Si3Ge (P-4m2) with Sb on 12.5% of the Ge sites (1.5×10²¹ cm⁻³), ordered alloy, periodic array of neutral dopants, at the undoped r2SCAN lattice, no spin-orbit coupling
functional: DFT-r2SCAN
remark: the same calculation in HSE06 missed its lab check
optical effective mass (undoped host with as many electrons in rigid bands): 0.461 m_e
unscreened plasma energy (undoped host with as many electrons in rigid bands): 2.12 eV

3C-SiC:Al (F-43m, [Al] = 1.5×10²¹ cm⁻³, 3.12% of Si sites), without spin-orbit coupling, periodic arrangement of neutral dopant atoms, undoped bulk r2SCAN cell dimensions
functional: HSE06 on r2SCAN geometries
remark: this method missed its lab check
optical effective mass (undoped host with as many holes in rigid bands): 0.686 m_e
unscreened plasma energy (undoped host with as many holes in rigid bands): 1.74 eV

4H-SiC:As (P63mc, 1.56% of C sites, [As] = 7.6×10²⁰ cm⁻³), periodic neutral impurity centers of 3m symmetry, hexagonal site with a first shell of 4 Si, pristine r2SCAN lattice vectors, non-SOC calculation
functional: TASK on r2SCAN geometries
remark: the same calculation in HSE06 missed its lab check; another form is close in energy, and other methods may prefer it
optical effective mass (undoped host with as many electrons in rigid bands): 0.407 m_e
unscreened plasma energy (undoped host with as many electrons in rigid bands): 1.60 eV

Si3Ge (P-4m2) with B on 3.12% of the Ge sites (3.8×10²⁰ cm⁻³), ordered alloy, periodic array of neutral dopants, at the undoped r2SCAN lattice, no spin-orbit coupling
functional: TASK on r2SCAN geometries
remark: the same calculation in HSE06 missed its lab check
optical effective mass (undoped host with as many holes in rigid bands): 0.295 m_e
unscreened plasma energy (undoped host with as many holes in rigid bands): 1.33 eV